Simulation summary

We ran LDA on Si-site Ga (site 2 of 5) in monoclinic ordered Si₂.₅Ge₀.₅N₄ (Cc, #9) (1 in 10) (remark: doubtful) and found that its net spin moment of the cell is 0.500 μB and its largest spin moment on one atom is 0.230 μB. We ran GGA-PBEsol on a neutral missing vanadium atom in monoclinic MgV₂O₆ (C2/m, #12) (27-atom cell) and found that its net spin moment of the cell is 1 μB and its largest spin moment on one atom is 0.537 μB. When a neutral missing Sn atom in cubic ordered Sn₀.₂₅Si₀.₇₅C (P4̄3m, #215) (64-atom cell) is calculated with LDA, the net spin moment of the cell is 2 μB and the largest spin moment on one atom is 0.240 μB. We ran GGA-PBEsol on Si-site Ga in quartz (SiO₂) (P3₂21, #154) (1 in 9) and found that its net spin moment of the cell is 1 μB and its largest spin moment on one atom is 0.175 μB. We ran PBE+D3(BJ) on Cd-site Sb in trigonal CdS (P3̄m1, #164) (1 in 18) (remark: doubtful) and found that its net spin moment of the cell is 0.001 μB and its largest spin moment on one atom is 0.000 μB. When a neutral As vacancy (site 5 of 5) in Ga6PAs5 (P3m1) (36-atom cell) is calculated with PBEsol+D3(BJ) (remark: doubtful), the net spin moment of the cell is 0.002 μB and the largest spin moment on one atom is 0.000 μB. When Br-site Te in rhombohedral ordered KCl₀.₇₅Br₀.₂₅ (R3̄m, #166) (1 in 4) is calculated with GGA-PBEsol, the net spin moment of the cell is 1 μB. We ran GGA-PBE on a neutral missing H atom (site 2 of 2) in monoclinic RbNaH₂O₂ (Pm, #6) (48-atom cell) and found that its net spin moment of the cell is 1 μB and its largest spin moment on one atom is 0.703 μB. We ran rev-vdW-DF2 on a neutral missing P atom in orthorhombic BPS₄ (I222, #23) (under +2.4% of biaxial strain in the (001) plane, 36-atom cell) and found that its net spin moment of the cell is 1 μB and its largest spin moment on one atom is 0.147 μB. We ran rSCAN on N-site C in orthorhombic Ba₂ZnN₂ (Immm, #71) (under -1% of biaxial strain in the (100) plane, 10% C) and found that its net spin moment of the cell is 1 μB and its largest spin moment on one atom is 0.367 μB. We ran HSE03 on Zn-site Ga in gahnite (ZnAl₂O₄) (25% Ga) (remark: doubtful) and found that its net spin moment of the cell is 0.500 μB and its largest spin moment on one atom is 0.185 μB. When Al-site Fe in monoclinic ordered Sc₀.₅Al₀.₅N (Cm, #8) (under +1.5% of biaxial strain in the (10-10) plane ({211} on the underlying cubic axes), 1 in 9) is calculated with GGA-PBE, the net spin moment of the cell is 5 μB and the largest spin moment on one atom is 3.835 μB.